First-principles data

Q: What does r2SCAN give for orthorhombic Ta4ReRu in No. 65?
A: The current spin polarization P (majority minus minority) is 0.00 %, the ħω_p (minimum over directions) is 4.22 eV, the max. eigenvalue of the ω_p tensor is 5.39 eV, the resistivity scaling figure of merit ρ_0 × λ is 15.7 10⁻¹⁶ Ω m², the ρ × λ (best axis) is 12.6 10⁻¹⁶ Ω m² and the (ρλ)_max (worst axis) is 22.3 10⁻¹⁶ Ω m².

Q: What does r2SCAN+rVV10 give for orthorhombic BaIn2Bi in No. 63?
A: The current spin polarization P (majority minus minority) is 0.00 %, the root-mean-square band velocity at E_F is 8.51 10⁵ m/s, the ħω_p (minimum over directions) is 3.49 eV, the resistivity scaling figure of merit ρ_0 × λ is 21.1 10⁻¹⁶ Ω m², the ρ × λ (best axis) is 14.0 10⁻¹⁶ Ω m² and the (ρλ)_max (worst axis) is 31.9 10⁻¹⁶ Ω m².